Formula & Space group & Case & Theory & Remark & Result \\
\hline
Sc4InAlN6 & Pmm2 & - & DFT-r2SCAN & - & lattice constant a 3.153 Å; lattice constant b 4.492 Å; lattice constant c 9.423 Å \\
InGa5AsSb5 & P3m1 & P substituting for Sb (site 1 of 5), 1 in 20 & DFT-r2SCAN & - & lattice constant a 4.316 Å; lattice constant c 21.17 Å; mean distance from the doped site to its 4 nearest neighbours 2.460 Å; change in volume per atom -1.408 % \\
HfRuSc$_{4}$ & P4/mmm, tetragonal & - & DFT-r2SCAN & - & lattice constant a 3.234 Å; lattice constant c 12.58 Å; density 5.798 g/cm³; mean distance to the nearest neighbour 2.946 Å; shortest distance between two atoms 2.743 Å \\
BaBiHK$_{2}$ & P2/m, monoclinic & $\mathrm{Cs_{Ba}}$, 1 out of 6 & DFT-r2SCAN & - & lattice constant a 5.324 Å; lattice constant b 5.331 Å; lattice constant c 5.817 Å; mean distance from the doped site to its 2 nearest neighbours 3.180 Å; change in volume per atom 1.798 % \\
InGeGaTe3 & P3m1 & - & DFT-PBEsol & - & lattice constant a 4.254 Å; lattice constant c 10.15 Å \\
chalcopyrite As$_{2}$CdSi & - & substitutional vanadium on the Cd site, 1 out of 8 & DFT-r2SCAN & - & lattice constant a 5.918 Å; lattice constant c 10.86 Å; mean distance from the doped site to its 4 nearest neighbours 2.535 Å; change in volume per atom -0.864 % \\
orthorhombic Ca$_{3}$Mn$_{2}$O$_{7}$ & Cmc2$_{1}$, orthorhombic & $\mathrm{H_{O}}$ (site 3 of 4), 1 out of 28 & DFT-r2SCAN & not the ground state & lattice constant a 19.26 Å; lattice constant b 5.255 Å; lattice constant c 5.255 Å; mean distance from the doped site to its 2 nearest neighbours 1.835 Å; change in volume per atom 0.129 % \\
Ge$_{2}$NSc$_{4}$ & I4/mmm, tetragonal & $\mathrm{C_{N}}$, 1 out of 5 & DFT-r2SCAN & - & lattice constant a 4.260 Å; lattice constant c 14.20 Å; mean distance from the doped site to its 6 nearest neighbours 2.205 Å; change in volume per atom 0.779 % \\